Computed values

With r²SCAN+rVV10, we obtain for Y-doped wurtzite ZnO with Y on 8.33% of cation sites and charge-compensating vacancies on 4.17% of cation sites (zero stress, one Zn₄₂Y₄O₄₈ special quasirandom structure (SQS)) (remark: the cell is held, and may deform if free) an effective polar phonon frequency (perpendicular to c) of 290 cm-1 and an effective polar phonon frequency (along c) of 310 cm-1.
With r²SCAN+rVV10, we obtain for P42/nmc tetragonal HfO₂, Pr on 6.25% of cation sites, compensating O vacancies on 1.56% of O sites (zero stress, one Hf₃₀Pr₂O₆₃ special quasirandom structure (SQS)) (remark: the tetragonal cell is distorted, and is tetragonal only on average; the cell is held, and may deform if free) an effective polar phonon frequency of 201 cm-1.